Crystal  System  Method  Remark  Result
Ti at the (11-22)[1-100] symmetric tilt grain boundary in hcp Ru  one solute atom per 0.95 nm²  r²SCAN  not checked against measurements; the host has moments that may be an artifact  segregation energy to the free surface, referenced to a substitutional solute in bulk Ru, without solute migration to another surface site after cleavage (negative favours segregation) -0.47 eV
a free-standing (110) film of 8 cation layers cut from monoclinic (P21/c) HfO2  with 1 × (3 O replaced by 2 N) on each face per 38 Å² cell  r2SCAN+rVV10  not checked against measurements  mean QTAIM charge of the cations in cation plane 1 from the surface (top and bottom averaged) 2.45 e; mean QTAIM charge of the cations in cation plane 2 from the surface (top and bottom averaged) 2.57 e; mean QTAIM charge of the cations in cation plane 3 from the surface (top and bottom averaged) 2.64 e; mean QTAIM charge of the cations in cation plane 4 from the surface (top and bottom averaged) 2.65 e
tetragonal-phase (P4mm) BaTiO3(001) with RuO2-terminated SrRuO3(001) top and bottom contacts shorted together  17 cation planes thick, ending in BaO, cubic perovskite SrRuO3 strained to fit the film, abrupt single-domain model, with Sr in place of all the outermost cations at its top interface, polarized away from the top interface  TASK on r2SCAN+rVV10 geometries  not checked against measurements; sensitive to spin  Ez in the film (+z along the out-of-plane polarization) -2.8 MV/cm
Se-site As in free-standing InSe single layer  -  HSE  not checked against measurements  charge-neutral formation energy, solid As and solid Se references 1.90 eV
bare molybdenum(110)  reaction MoO2Cl2 → MoO2Cl2* (between the inhibitors) at a full inhibitor layer of C6H6 (bound by C6H6 → C6H5* + ½ H2; 2.6 per nm²), at a gas pressure of 10 Pa, in a 1.54 nm² simulation cell  transition-state theory on rev-vdW-DF2//r2SCAN+rVV10  not checked against measurements; from a constrained structure, not a true saddle; the inhibitors move aside, over an unknown barrier; the product can fall back, so it assumes a further step that takes 1 s; the top may be a constrained point on the way into the layer; with estimated vibrations  log10 of the net rate per site in s⁻¹ at 250 °C, for this reaction in the absence of competing ones 2.0; log10 of the net rate per site in s⁻¹ at 400 °C, for this reaction in the absence of competing ones -1.6; log10 of the net rate per site in s⁻¹ at 550 °C, for this reaction in the absence of competing ones -3.9
low quartz (silicon dioxide)  germanium interstitial migration, path: the lowest for long-range travel along one line, charge +2  r²SCAN  not checked against measurements  migration energy barrier 0.11 eV; activation volume for migration (positive when the barrier increases with pressure) -0.9 Å3; dE_m/dε for in-plane biaxial strain, (001) plane (ε > 0 in tension) 4 meV/%; minimum strain derivative of the migration barrier over orientations, uniaxial stress along [100] (tensile strain positive) -39 meV/%; (∂Em/∂ε)_max over orientations, uniaxial stress along [100], tension positive 28 meV/%
a-In–Ga–Zn–O with cation ratio In:Ga:Zn = 1:4:1  O vacancy (charge +1; the missing O was bonded to 1 In and 2 Ga; nearest metals In at 1.2 Å, Ga at 2.6 Å, Ga at 3.1 Å, Ga at 3.3 Å and Zn at 3.4 Å)  HSE  not checked against measurements; a learned potential made the glass  energy measured from the midpoint of the two neighbouring charge states' energies (never thermodynamically stable if positive) 0.80 eV
aqueous conversion of [Hf(C2H3O2)(OH)3(H2O)3] (capped octahedral, singlet, ligand bound by 1 carboxyl O) to [Hf(C2H3O2)(OH)3(H2O)2] (pentagonal bipyramidal, singlet, ligand bound by 2 carboxyl O)  balanced by liquid water; ligand, in any protonation state: acetate  ωB97M-V/SMD//B3LYP-D4 with 12 explicit outer waters and a learned potential's vibrations  not checked against measurements; unsure by about 10 kJ/mol  standard ΔG at 25 °C 2.0 kJ mol⁻¹